compound, space group, system, method, ω at 50% κph accumulation (100 nm grains) [1/cm], ω at 90% κph accumulation (100 nm grains) [1/cm]
CsTbCdSe3, Cmcm, at 300 K, r2SCAN+rVV10, 44, 127
MgGa2Te4, R-3m, at 600 K, r2SCAN+rVV10, 49, 81
Ca3Al2(SeO3)6, R-3c, at 600 K, r²SCAN, 52, 125
Mg2P2Se6, C2/m, at 300 K, r2SCAN+rVV10, 52, 101
BiMnWO6, Cc, at 600 K, r2SCAN+U, 51, 326
Mn5CrO8, C2/m, at 600 K, r2SCAN+U, 88, 270
Fe3B7O13Cl, R3c, at 600 K, r2SCAN+U, 83, 450
Ca3GaN3, P63/m, at 300 K, r²SCAN, 94, 235
Ca2MnTiO6, P21/c, at 600 K, r2SCAN+U, 103, 372
La2CoInO6, P21/c, at 300 K, r2SCAN+U, 68, 238
BaCuCrSe3, P21/m, at 600 K, r²SCAN, 40, 116
CuInSnSe4, I-4, at 600 K, r2SCAN+rVV10, 36, 61